Simulation summary

| compound | system | method | remark | initial-state Ga 1s core-level binding energy shift relative to the Ga average in the defect-free film [eV] | defect-induced initial-state shift in the Ga 1s binding energy of the same atom [eV] |
|---|---|---|---|---|---|
| Ga$_2$O$_3$ in the amorphous state | Ga atom (bonded to 4 O; 3.41 Å from the defect) at an O vacancy (charge 0; the missing O was bonded to 3 Ga; nearest metals Ga at 1.4 Å, Ga at 1.5 Å, Ga at 2.8 Å, Ga at 3.2 Å and Ga at 3.3 Å) | r2SCAN | not checked against measurements; a learned potential made the glass; with the core hole its sign may differ | -0.08 | 0.21 |
| a-Ga-Zn-O (cation ratio Ga:Zn = 5:1) | Ga atom (neighbours O at 1.88, 1.90, 1.94 and 1.97 Å; H at 1.74 Å; nearest metal Ga at 2.93 Å; 1.74 Å from the defect) at an O vacancy holding two H (charge 0; as two H on metals; the missing O was bonded to 3 Ga; nearest metals Ga at 1.7 Å, Ga at 1.9 Å, Ga at 2.1 Å, Zn at 2.9 Å and Ga at 3.0 Å) | r2SCAN | not checked against measurements; a learned potential made the glass; with the core hole its sign may differ | 0.19 | 0.20 |
| amorphous In-Ga-Zn oxide (In:Ga:Zn = 1:4:1) | Ga atom (bonded to 4 O; 3.59 Å from the defect) at interstitial H (charge -1; as H on metal; nearest metals Ga at 1.5 Å, Ga at 2.6 Å, Ga at 2.6 Å, In at 2.9 Å and Zn at 3.2 Å) | r2SCAN | not checked against measurements; a learned potential made the glass; usually not the lowest form at this charge; includes a lasting rearrangement of the glass; without the cell's charged background, about 0.2 eV higher per unit of positive charge; with the core hole its sign may differ | 0.14 | 0.06 |
| a-In-Ga-O (cation ratio In:Ga = 1:5) | Ga atom (neighbours O at 1.85, 1.87 and 1.89 Å; H at 1.56 Å; nearest metal Ga at 3.05 Å; 1.56 Å from the defect) at an O vacancy holding one H (charge -1; as H on metal; the missing O was bonded to 1 In and 2 Ga; nearest metals Ga at 1.7 Å, In at 1.8 Å, Ga at 2.2 Å, Ga at 3.2 Å and Ga at 3.3 Å) | r2SCAN | not checked against measurements; a learned potential made the glass; metals trap two of the electrons, and in HSE06 such forms are almost never as stable as charge +1; without the cell's charged background, about 0.2 eV higher per unit of positive charge; with the core hole its sign may differ | 0.20 | 0.06 |
| amorphous In-Ga oxide (In:Ga = 1:2) | Ga atom (bonded to 5 O; 2.34 Å from the defect) at interstitial H (charge -1; as a hydroxyl; nearest metals Ga at 2.3 Å, In at 2.5 Å, In at 2.5 Å, In at 2.8 Å and Ga at 3.1 Å) | r2SCAN | not checked against measurements; a learned potential made the glass; metals trap two of the electrons, and in HSE06 such forms are almost never as stable as charge +1; includes a lasting rearrangement of the glass; without the cell's charged background, about 0.2 eV higher per unit of positive charge; with the core hole its sign may differ | 0.07 | 0.35 |
| a-Ga-Zn-O (cation ratio Ga:Zn = 2:1) | Ga atom (bonded to 4 O; 2.24 Å from the defect) at an O vacancy holding two H (charge 0; as two H on metals; the missing O was bonded to 2 Ga and 2 Zn; nearest metals Ga at 2.2 Å, Ga at 2.4 Å, Zn at 2.5 Å, Zn at 2.6 Å and Ga at 3.6 Å) | r2SCAN | not checked against measurements; a learned potential made the glass; with the core hole its sign may differ | -0.11 | 0.07 |
| amorphous In-Ga-Zn-O (In:Ga:Zn = 2:3:1) | Ga atom (bonded to 4 O; 2.50 Å from the defect) at interstitial H (charge -1; as a hydroxyl; nearest metals Ga at 2.5 Å, In at 2.7 Å, In at 2.8 Å, In at 3.0 Å and Ga at 3.0 Å) | r2SCAN | not checked against measurements; a learned potential made the glass; it may ionize in a larger cell; metals trap two of the electrons, and in HSE06 such forms are almost never as stable as charge +1; without the cell's charged background, about 0.2 eV higher per unit of positive charge; with the core hole its sign may differ | -0.34 | 0.17 |